Simulation summary

r²SCAN gives RbKMnF$_{4}$ [I4mm] an average electron effective mass of 0.51 mₑ.
revPBE predicts that half-Heusler LiMgP [F-43m] has an average electron effective mass of 0.32 mₑ.
r²SCAN gives hexagonal cesium magnesium trichloride [P6$_{3}$/mmc] (under biaxial strain of +0.5% in the (0001) plane) an average electron effective mass of 0.39 mₑ.
r²SCAN+rVV10 gives Ge$_{2}$Sc$_{2}$O$_{5}$ [P$\bar{3}$m1] an average electron effective mass of 0.59 mₑ.